1. Rb2MgFeH6 (P-3m1), neutral H vacancy, 60-atom cell, from the pure elements: MACE-MPA-0+D3(BJ) (machine-learned potential) defect formation energy 1.36 eV
2. Zn6Cu5Pd (Cmmm), (010) surface plane, film 17.2 angstroms in thickness: PET-MAD-S 1.6 (machine-learned potential) surface energy 1.46 J/m²
3. SnScTe (P4/nmm), (100) surface plane, film 10.1 angstroms in thickness: r²SCAN mean distance to the nearest neighbour 2.906 Å, distance between the film's outermost nuclei 8.490 Å, shortest distance between two atoms 2.819 Å
4. CaK2Br4 (C2/m), (100) surface plane, film 12.2 angstroms in thickness: GAM electron affinity 1.92 eV
5. InRu3Nb2 (P4/mmm): GGA-PBEsol energy of formation -0.23 eV per atom
6. Pt3Ti3Ta2 (Cmmm): LAK (remark: doubtful: it includes the strain energy of another functional's geometry) energy of mixing from Ta5Pt3 and Ti5Pt3 in the Cmmm structure 20.05 meV/atom
7. NbTiBa2O6 (Fm-3m): GGA-PBEsol density of states within about 0.4 eV of the Fermi level 0.215 states/eV per atom
8. Nb4Pt5 (I4/mmm): GGA-PBEsol energy of formation -0.51 eV per atom